Computed values

As3 Ca3 Ga1 (Pnma, orthorhombic)
functional: hybrid DFT (HSE06)
lattice thermal conductivity in its best direction at 300 K by the Boltzmann equation in HSE06: 2.94 W/(m K)

O5 Sc1 Ti2 (C2/c, monoclinic)
functional: DFT (r2SCAN)
bulk modulus: 198 GPa